Calculations on the reaction CH3(g) + H* → CH4(g) (abstraction by a radical) at a surface Ge atom on Ge(001)-(2×1):H (surface supercell of 2.56 nm²) with transition-state theory on HSE06-D3(BJ)//r²SCAN+rVV10 with a ωB97M-V cluster correction (remark: r2SCAN+rVV10 missed its lab check on barriers) yield a log10 of the reaction rate per free site in s⁻¹ from the gas at 1 Torr and 300 °C of 4.0, a log10 of the reaction rate per free site in s⁻¹ from the gas at 1 Torr and 400 °C of 4.0 and a log10 of the reaction rate per free site in s⁻¹ from the gas at 1 Torr and 500 °C of 4.1.
Calculations on the ligand transfer O* + TaF5 → O-TaF4* + F*, which hands F to a top Si atom (originally bonded to 4 O) on a-SiO2 with 1.4 free OH/nm² (cell area 1.45 nm²) with transition-state theory on ωB97M-V//r²SCAN+rVV10 (remark: not checked against measurements; a higher saddle may lie on the way; a lower path may exist; one patch of a glass that a learned potential made; the barrier may be largely the molecule's release from another site; the site is in a strained three-membered ring; the surface is metastable, as it has a lower form) yield a log10 of the reaction rate per free site (s⁻¹) from the gas at 1 Torr and 350 °C of 1.0, a log10 of the unimolecular rate constant in s⁻¹ at 150 °C, adsorbed state to transition state of -1.5, a log10 of the unimolecular rate constant in s⁻¹ at 250 °C, adsorbed state to transition state of 1.0 and a log10 of the unimolecular rate constant in s⁻¹ at 350 °C, adsorbed state to transition state of 2.8.